atomic O on the Si-terminated C54-TiSi2(111) surface, axes a < b < c, the most weakly bound atom of an adsorbed layer of 10.3 O atoms/nm² (7 per cell), with the others left on the surface, most stable site by rev-vdW-DF2 (remark: the clean surface is partly reconstructed; metastable, as a structure with one of the layer's atoms under the surface lies lower) → perpendicular height of oxygen measured from the outermost atoms of the clean surface 0.75 Å, O–Si NN distance 1.60 Å, O–Ti NN distance 1.98 Å, d(O–O) to the nearest other atom of the adlayer 2.64 Å, Bader net atomic charge Q(O) -1.35 e
O_Si defect 3.1 Å beneath the Ni-terminated (100) surface of δ-Ni$_{2}$Si, c > a > b cell setting, O does not stay on the site when relaxed by rev-vdW-DF2 → perpendicular height of oxygen measured from the outermost atoms of the clean surface -1.97 Å, O displacement from the ideal lattice site 1.91 Å, O–Si NN distance 1.79 Å, O–Ni NN distance 1.92 Å, Bader net atomic charge Q(O) -1.22 e, largest atomic displacement in the host lattice 0.25 Å
O substituting for one Ir atom at a depth of 0.6 Å in Si-terminated IrSi(011), c > a > b cell setting, O does not stay on the site when relaxed by rev-vdW-DF2 → perpendicular height of oxygen measured from the outermost atoms of the clean surface 0.89 Å, O displacement from the ideal lattice site 1.63 Å, O–Si NN distance 1.72 Å, Bader net atomic charge Q(O) -1.55 e, largest atomic displacement in the host lattice 0.96 Å
O in place of one Si atom 0.6 Å below the Si-terminated hexagonal MoSi2(10-11) surface, oxygen relaxes away from the ideal site by rev-vdW-DF2 (remark: metastable, as the impurity lies lower away from the site) → perpendicular height of oxygen measured from the outermost atoms of the clean surface 0.30 Å, O displacement from the ideal lattice site 2.28 Å, O–Si NN distance 1.71 Å, Bader net atomic charge Q(O) -1.57 e, largest atomic displacement in the host lattice 0.27 Å
activated complex for oxygen diffusion into the (110) face of copper, O coverage 1.8 × 10¹⁴ cm⁻², lowest-energy adsorption site ↔ lowest-energy subsurface site no deeper than 2.15 Å by rev-vdW-DF2 → perpendicular height of oxygen measured from the outermost atoms of the clean surface -1.50 Å, O–Cu NN distance 1.94 Å, Bader net atomic charge Q(O) -1.01 e
transition state for inward diffusion of O at IrAl(110) with mixed Al/Ir termination, most weakly bound O adatom at a coverage of 9.8 atoms/nm² (5 per cell), the rest remaining adsorbed, between its most stable surface site and its most stable subsurface site within 2.15 Å of the surface by rev-vdW-DF2 (remark: the saddle leads to a state with another adatom moved) → perpendicular height of oxygen measured from the outermost atoms of the clean surface 0.27 Å, O–Al NN distance 1.80 Å, O–Ir NN distance 1.97 Å, d(O–O) to the nearest other atom of the adlayer 2.35 Å, Bader net atomic charge Q(O) -1.32 e
O_Al in the outermost atomic layer of Al(111), oxygen relaxes away from the ideal site by rev-vdW-DF2 (remark: metastable, as the impurity lies lower away from the site) → perpendicular height of oxygen measured from the outermost atoms of the clean surface -0.27 Å, O displacement from the ideal lattice site 1.85 Å, O–Al NN distance 1.81 Å, Bader net atomic charge Q(O) -1.75 e, largest atomic displacement in the host lattice 0.28 Å
O_Si defect in the topmost plane of the Si-terminated (111) surface of NiSi$_{2}$, oxygen relaxes away from the ideal site by rev-vdW-DF2 → perpendicular height of oxygen measured from the outermost atoms of the clean surface -0.37 Å, O displacement from the ideal lattice site 1.04 Å, O–Si NN distance 1.66 Å, O–Ni NN distance 2.04 Å, Bader net atomic charge Q(O) -1.32 e, largest atomic displacement in the host lattice 0.12 Å
oxygen incorporated at one Si lattice site 1.9 Å beneath the TaSi$_{2}$(10$\bar{1}$2) surface (Si-terminated), oxygen relaxes away from the ideal site by rev-vdW-DF2 → perpendicular height of oxygen measured from the outermost atoms of the clean surface -0.25 Å, O displacement from the ideal lattice site 1.89 Å, O–Si NN distance 1.79 Å, O–Ta NN distance 1.99 Å, Bader net atomic charge Q(O) -1.38 e, largest atomic displacement in the host lattice 0.29 Å
interstitial O in the Ru(0001) subsurface, O coverage of 1.7 atoms/nm², most favorable site at most 2.15 Å beneath the surface by rev-vdW-DF2 → perpendicular height of oxygen measured from the outermost atoms of the clean surface -1.11 Å, O–Ru NN distance 1.85 Å, Bader net atomic charge Q(O) -0.87 e
atomic oxygen incorporated interstitially just below the Al-terminated (100) facet of RuAl, O coverage of 1.4 atoms/nm², most favorable site at most 2.15 Å beneath the surface by rev-vdW-DF2 → perpendicular height of oxygen measured from the outermost atoms of the clean surface -1.31 Å, O–Al NN distance 1.82 Å, O–Ru NN distance 2.13 Å, Bader net atomic charge Q(O) -1.38 e
oxygen incorporated at one Si lattice site 1.5 Å beneath the CoSi$_{2}$(111) surface (Si-terminated) by rev-vdW-DF2 (remark: metastable, as the impurity lies over 1 eV lower away from the site) → perpendicular height of oxygen measured from the outermost atoms of the clean surface -1.46 Å, O displacement from the ideal lattice site 0.07 Å, O–Co NN distance 2.17 Å, O–Si NN distance 2.59 Å, Bader net atomic charge Q(O) -0.90 e, largest atomic displacement in the host lattice 0.15 Å